Relaxed structures from a DFT study of the reaction Br* + H* → HBr(g) (recombinative desorption) at two neighbouring top atoms (Si-Br and Si-H) on otherwise H-covered Si(111)

They can include metastable forms, forms that only their symmetry keeps from distorting, and reference structures, such as a clean host or a free molecule. Many lattices were held, and may come from another functional. Learned potentials proposed many of the starting structures, and made any amorphous part.

A slab (1 Br, 17 H and 72 Si atoms), relaxed in r2SCAN+rVV10 with the first 27 atoms held:
90
Lattice="11.5311 0 0 -5.7655 9.9862 0 0 0 27.5" pbc="T T F"
H 0 0 6
H 3.844 0 6
H 7.687 0 6
H -1.922 3.329 6
H 1.922 3.329 6
H 5.765 3.329 6
H -3.844 6.657 6
H 0 6.657 6
H 3.844 6.657 6
Si 0 0 7.49
Si 3.844 0 7.49
Si 7.687 0 7.49
Si -1.922 3.329 7.49
Si 1.922 3.329 7.49
Si 5.765 3.329 7.49
Si -3.844 6.657 7.49
Si 0 6.657 7.49
Si 3.844 6.657 7.49
Si 0 2.219 8.275
Si 3.844 2.219 8.275
Si 7.687 2.219 8.275
Si -1.922 5.548 8.275
Si 1.922 5.548 8.275
Si 5.766 5.548 8.275
Si -3.844 8.877 8.275
Si 0 8.877 8.275
Si 3.844 8.877 8.275
Si 0 2.219 10.623
Si 3.845 2.219 10.623
Si 7.689 2.219 10.623
Si -1.922 5.548 10.623
Si 1.923 5.548 10.623
Si 5.767 5.549 10.622
Si -3.843 8.877 10.622
Si 0 8.878 10.622
Si 3.844 8.877 10.622
Si 1.923 1.109 11.406
Si 5.768 1.11 11.407
Si 9.611 1.11 11.408
Si 0.001 4.438 11.406
Si 3.846 4.438 11.405
Si 7.689 4.438 11.408
Si -1.921 7.767 11.405
Si 1.923 7.767 11.405
Si 5.767 7.768 11.405
Si 1.925 1.107 13.756
Si 5.768 1.11 13.759
Si 9.611 1.11 13.759
Si 0 4.438 13.757
Si 3.847 4.439 13.756
Si 7.69 4.439 13.759
Si -1.923 7.769 13.755
Si 1.923 7.769 13.756
Si 5.769 7.771 13.756
Si 0.003 0.002 14.546
Si 3.848 0.001 14.544
Si 7.69 0 14.545
Si -1.92 3.329 14.547
Si 1.925 3.329 14.534
Si 5.768 3.329 14.546
Si -3.842 6.658 14.543
Si 0.001 6.658 14.535
Si 3.846 6.659 14.535
Si 0.003 0.001 16.898
Si 3.847 0.002 16.895
Si 7.689 0 16.895
Si -1.918 3.329 16.898
Si 1.926 3.317 16.885
Si 5.769 3.33 16.897
Si -3.84 6.658 16.894
Si -0.009 6.666 16.887
Si 3.857 6.664 16.887
Si 1.925 5.548 17.601
Si 0.004 2.22 17.662
Si 3.849 2.22 17.66
Si 7.691 2.219 17.656
Si -1.92 5.546 17.66
Si 5.771 5.547 17.66
Si -3.839 8.876 17.655
Si 0.004 8.88 17.661
Si 3.845 8.879 17.659
H 0.015 2.221 19.157
H 3.843 2.216 19.154
H 7.69 2.217 19.151
H -1.921 5.554 19.153
H 5.77 5.554 19.154
H -3.837 8.874 19.15
H 0 8.877 19.155
H 3.847 8.873 19.154
Br 1.92 5.541 19.858

A slab (1 Br, 17 H and 72 Si atoms), relaxed in r2SCAN+rVV10 with the first 27 atoms held:
90
Lattice="11.5311 0 0 -5.7655 9.9862 0 0 0 27.5" pbc="T T F"
H 0 0 6
H 3.844 0 6
H 7.687 0 6
H -1.922 3.329 6
H 1.922 3.329 6
H 5.765 3.329 6
H -3.844 6.657 6
H 0 6.657 6
H 3.844 6.657 6
Si 0 0 7.49
Si 3.844 0 7.49
Si 7.687 0 7.49
Si -1.922 3.329 7.49
Si 1.922 3.329 7.49
Si 5.765 3.329 7.49
Si -3.844 6.657 7.49
Si 0 6.657 7.49
Si 3.844 6.657 7.49
Si 0 2.219 8.275
Si 3.844 2.219 8.275
Si 7.687 2.219 8.275
Si -1.922 5.548 8.275
Si 1.922 5.548 8.275
Si 5.766 5.548 8.275
Si -3.844 8.877 8.275
Si 0 8.877 8.275
Si 3.844 8.877 8.275
Si 0 2.22 10.625
Si 3.844 2.218 10.624
Si 7.688 2.217 10.622
Si -1.922 5.547 10.623
Si 1.922 5.548 10.624
Si 5.765 5.547 10.62
Si -3.842 8.877 10.619
Si 0.001 8.876 10.623
Si 3.843 8.876 10.623
Si 1.922 1.108 11.406
Si 5.767 1.108 11.408
Si 9.611 1.108 11.409
Si 0.001 4.439 11.412
Si 3.845 4.438 11.406
Si 7.687 4.436 11.402
Si -1.921 7.767 11.404
Si 1.923 7.766 11.411
Si 5.768 7.767 11.398
Si 5.772 7.762 13.745
Si 1.926 1.105 13.758
Si 5.769 1.107 13.759
Si 9.611 1.108 13.763
Si 0 4.441 13.768
Si 3.849 4.441 13.759
Si 7.684 4.439 13.751
Si -1.92 7.767 13.753
Si 1.925 7.764 13.765
Si 1.926 3.328 14.534
Si 5.768 3.326 14.545
Si 9.606 3.33 14.538
Si -3.839 6.656 14.536
Si 0 6.66 14.55
Si 3.853 6.658 14.542
Si -5.761 9.978 14.534
Si -1.917 9.983 14.542
Si 1.924 9.983 14.547
Si 1.945 3.328 16.896
Si 5.77 3.324 16.896
Si 9.6 3.334 16.894
Si -3.837 6.649 16.884
Si 0 6.656 16.908
Si 3.855 6.652 16.899
Si -1.916 9.981 16.892
Si 1.925 9.981 16.898
Si 5.771 9.956 16.894
Si 0.008 2.208 17.529
Si 1.929 5.544 17.591
Si 3.855 2.208 17.665
Si 7.69 2.212 17.661
Si -1.921 5.548 17.667
Si 5.776 5.542 17.657
Si -3.83 8.864 17.656
Si 0.004 8.876 17.663
Si 3.842 8.868 17.664
H 3.851 2.209 19.158
H 7.693 2.218 19.155
H 5.785 5.546 19.151
H -1.948 5.552 19.159
H -3.835 8.862 19.15
H 0 8.886 19.157
H 3.85 8.874 19.158
H 0.185 2.702 19.411
Br 0.41 3.469 20.726

A slab (1 Br, 17 H and 72 Si atoms), relaxed in r2SCAN+rVV10 with the first 27 atoms held:
90
Lattice="11.5311 0 0 -5.7655 9.9862 0 0 0 27.5" pbc="T T F"
H 0 0 6
H 3.844 0 6
H 7.687 0 6
H -1.922 3.329 6
H 1.922 3.329 6
H 5.765 3.329 6
H -3.844 6.657 6
H 0 6.657 6
H 3.844 6.657 6
Si 0 0 7.49
Si 3.844 0 7.49
Si 7.687 0 7.49
Si -1.922 3.329 7.49
Si 1.922 3.329 7.49
Si 5.765 3.329 7.49
Si -3.844 6.657 7.49
Si 0 6.657 7.49
Si 3.844 6.657 7.49
Si 0 2.219 8.275
Si 3.844 2.219 8.275
Si 7.687 2.219 8.275
Si -1.922 5.548 8.275
Si 1.922 5.548 8.275
Si 5.766 5.548 8.275
Si -3.844 8.877 8.275
Si 0 8.877 8.275
Si 3.844 8.877 8.275
Si 0.001 2.22 10.625
Si 3.844 2.219 10.623
Si 7.689 2.218 10.622
Si -1.921 5.547 10.624
Si 1.922 5.547 10.624
Si 5.765 5.547 10.619
Si -3.841 8.879 10.619
Si 0.002 8.877 10.622
Si 3.843 8.877 10.623
Si 1.923 1.11 11.408
Si 5.767 1.109 11.407
Si 9.611 1.11 11.41
Si 0.001 4.438 11.415
Si 3.844 4.438 11.407
Si 7.687 4.437 11.401
Si -1.92 7.768 11.403
Si 1.922 7.766 11.41
Si 5.769 7.767 11.394
Si 5.773 7.763 13.74
Si 1.924 1.109 13.761
Si 5.769 1.108 13.758
Si 9.612 1.11 13.763
Si 0.001 4.44 13.772
Si 3.845 4.439 13.759
Si 7.686 4.439 13.751
Si -1.92 7.769 13.752
Si 1.925 7.765 13.763
Si 3.847 -0.001 14.541
Si 1.924 3.328 14.55
Si 5.767 3.328 14.54
Si 9.605 3.331 14.544
Si -3.84 6.657 14.531
Si -0.001 6.661 14.548
Si 3.855 6.659 14.532
Si -5.761 9.978 14.532
Si 1.925 9.984 14.545
Si 1.935 3.328 16.916
Si 5.769 3.327 16.89
Si 9.606 3.331 16.902
Si -3.837 6.654 16.879
Si 0.003 6.657 16.905
Si 3.858 6.658 16.887
Si -1.916 9.985 16.892
Si 1.926 9.983 16.895
Si 5.772 9.97 16.889
Si 0.003 2.207 17.563
Si 5.776 5.545 17.649
Si 1.937 5.553 17.588
Si -3.834 8.869 17.65
Si 3.856 2.213 17.664
Si 7.688 2.215 17.656
Si -1.922 5.55 17.661
Si 0.005 8.877 17.659
Si 3.847 8.873 17.655
H 5.781 5.55 19.144
H -3.836 8.861 19.145
H 3.851 8.87 19.15
H 3.867 2.208 19.159
H 7.681 2.216 19.152
H -1.95 5.564 19.154
H 0.002 8.884 19.155
Br 0.534 3.674 20.71
H 0.949 4.687 21.626
